Compound & Space group & Method & Volume [Å³ per atom] \\
\hline
ordered Ba$_{0.5}$Ca$_{0.5}$HfO$_{3}$ & Pmm2, no. 25 & DFT (PBE) & 14 \\